Crystal, Space group, Case, Method, Result
HgCd3Se4, P-4m2, -, HSE06, calculated VBM–CBM gap 1.0 eV
scheelite-type ScVO4, I41/a, Sc vacancy, "the study of a defect (r²SCAN, against HSE06's band edges)", defect formation energy at mid-gap under the most favorable growth conditions 3.60 eV